{"compound": "fluorinated monoclinic HfO₂(1̄11) at a coverage of 18.3 F nm⁻²", "system": "one impact of a neutral 25 eV He atom, at normal incidence onto a 0 K slab, aimed 0.1 Å from the highest Hf, flight line 0.54 Å from F (height 1.8 Å above the top) and 0.10 Å from Hf (at the top)", "method": "r²SCAN molecular dynamics", "remark": "one trajectory, not a mean", "kinetic energy of the remaining atoms at the end of the simulation (113 fs) [eV]": 2.24, "final potential energy gain after 113 fs [eV]": 4.82, "cumulative energy removed by heat-bath damping at the end of the run (t = 113 fs) [eV]": 0.45}
{"compound": "bare Cu(111)", "system": "one impact of a neutral 5 eV F atom, incident along the normal, on a line that passes 0.71 Å from Cu at the top and 1.90 Å from Cu at the top, slab at 0 K", "method": "r²SCAN molecular dynamics", "remark": "the total energy wasn't well conserved; one trajectory, not a mean", "kinetic energy of the remaining atoms at the end of the simulation (703 fs) [eV]": 1.61, "final potential energy gain after 703 fs [eV]": -1.50, "cumulative energy removed by heat-bath damping at the end of the run (t = 703 fs) [eV]": 4.84}
{"compound": "Si(100)-(2×1):F with one F per dimer Si atom", "system": "one impact of a neutral 50 eV Ar atom, normal incidence, impact parameter 1.28 Å to F (1.5 Å above the top) and 1.26 Å to Si (at the top), slab at 0 K", "method": "r²SCAN molecular dynamics", "remark": "one trajectory, not a mean", "kinetic energy of the remaining atoms at the end of the simulation (546 fs) [eV]": 9.33, "final potential energy gain after 546 fs [eV]": 19.39, "cumulative energy removed by heat-bath damping at the end of the run (t = 546 fs) [eV]": 17.96}
{"compound": "uncovered W(110) substrate", "system": "one impact of a neutral 50 eV Ar atom, θi = 75° from the normal, impact parameters b1 = 1.83 Å and b2 = 1.43 Å (both top-layer W), Ts = 0 K", "method": "r²SCAN molecular dynamics", "remark": "the error in the total energy is over a tenth of the energy lost; one trajectory, not a mean", "kinetic energy of the remaining atoms at the end of the simulation (217 fs) [eV]": 0.33, "final potential energy gain after 217 fs [eV]": 0.24, "cumulative energy removed by heat-bath damping at the end of the run (t = 217 fs) [eV]": 0.11}